DFT results

Crystal, Case, Theory, Remark, Result
gas-phase reaction GaMe2(NHiPr) → GaMe2(NH2) + propene, -, CCSD(T)//PBE0-D3(BJ), not checked against measurements, reaction enthalpy at 298 K 65.4 kJ mol⁻¹
gas-phase reaction Al(CH3O)I2 → Al(CH3O)I + I, -, optB88-vdW//PBE0-D3(BJ), not checked against measurements, reaction enthalpy at 298 K 310.1 kJ mol⁻¹
gas-phase reaction CH2CHCCH → CHCCCH + H2, -, rev-vdW-DF2//PBE0-D3(BJ), not checked against measurements, reaction enthalpy at 298 K 161.1 kJ mol⁻¹
gas-phase reaction C2H4 → CH2CH + H, -, RPBE//PBE0-D3(BJ), -, reaction enthalpy at 298 K 434.2 kJ mol⁻¹
gas-phase reaction SiH2I2 + HF → SiH2FI + HI, -, ωB97M(2)//PBE0-D3(BJ), -, reaction enthalpy at 298 K -51.5 kJ mol⁻¹
vapor-phase ligand metathesis of ZnCl₂ with AlH(CH₃)₂ giving ZnHCl and Al(CH₃)₂Cl, -, PBE0-D3(BJ)//ωB97X-D3(BJ), not checked against measurements, enthalpy of reaction at 298 K -61.7 kJ mol⁻¹
gas-phase reaction HfCpCl3 + B(OH)(OSiH3)2 → Hf(OB(OSiH3)2)CpCl2 + HCl, second reactant: a molecular model of boron's hydroxyl; surface modeled: silica, PW6B95-D3(BJ)//ωB97X-D3(BJ), not checked against measurements, enthalpy of reaction at 298 K 12.2 kJ mol⁻¹
gas-phase reaction Ti(OtBu)4 + H2S → Ti(OtBu)3(SH) + tBuOH, -, ωB97M(2)//PBE0-D3(BJ), not checked against measurements, reaction enthalpy at 298 K 34.5 kJ mol⁻¹
gas-phase reaction Sc(N(CH3)2)3 → ScH(N(CH3)2)2 + CH3NCH2, -, r²SCAN-D4//PBE0-D3(BJ), not checked against measurements, reaction enthalpy at 298 K 199.0 kJ mol⁻¹
gas-phase abstraction Ti(N(CH3)2)4 + CH3 → Ti(CH3NCH2)(N(CH3)2)3 + CH4, -, ωB97M-V//ωB97X-D3(BJ), this method missed its lab check on transition metals' reaction enthalpies, enthalpy of reaction at 298 K -76.5 kJ mol⁻¹; ΔG of reaction at 100 °C and 1 bar -79.2 kJ mol⁻¹; ΔG of reaction at 200 °C and 1 bar -79.4 kJ mol⁻¹; ΔG of reaction at 300 °C and 1 bar -79.5 kJ mol⁻¹; ΔG of reaction at 400 °C and 1 bar -79.4 kJ mol⁻¹
gas-phase protolysis Ir(acac)(CO)2 + HCl → IrCl(CO)2 + Hacac, "Hacac: acetylacetone (enol), acac: acetylacetonate", PW6B95-D3(BJ)//ωB97X-D3(BJ), the same calculation in ωB97M-V missed its lab check on transition metals' reaction enthalpies, enthalpy of reaction at 298 K 81.1 kJ mol⁻¹
gas-phase reaction HfI4 + Si(OH)(NH2)3 → Hf(OSi(NH2)3)I3 + HI, second reactant: a molecular model of a silanol on nitride; surface modeled: silicon nitride, ωB97M-V//ωB97X-D3(BJ), "not checked against measurements; the new group bends back onto the metal, which a surface may not allow", enthalpy of reaction at 298 K -71.1 kJ mol⁻¹; ΔG of reaction at 100 °C and 1 bar -59.9 kJ mol⁻¹; ΔG of reaction at 200 °C and 1 bar -56.5 kJ mol⁻¹; ΔG of reaction at 300 °C and 1 bar -53.1 kJ mol⁻¹; ΔG of reaction at 400 °C and 1 bar -49.8 kJ mol⁻¹